When thermal ALD Mo on Mo(110), pulse sequence Mo(CH2CHCHCH2)3 → O2 → NH3 (doses: 10 Pa for 2 s then 100 Pa for 10 s then 100 Pa for 10 s, with 5 s purges) is calculated with a mean-field microkinetic model on r2SCAN+rVV10//rev-vdW-DF2 (worse than guessing on published processes) (remark: this model missed its lab check; depends on steps whose barriers are unknown; the precursor already loosens a ligand as it lands; the model has no sink for the precursor's carbon, so any that stays limits growth; saturation is unsure, as dense layers rebuild the surface; no growth of Mo, with solid MoO2 favoured; that may be false, as this functional puts deposition too far uphill), the net areal density of Mo atoms added per cycle at 100 °C is 0.00 atoms/nm², the net areal density of Mo atoms added per cycle at 200 °C is 0.00 atoms/nm², the net areal density of Mo atoms added per cycle at 300 °C is 0.00 atoms/nm² and the net areal density of Mo atoms added per cycle at 400 °C is 0.00 atoms/nm².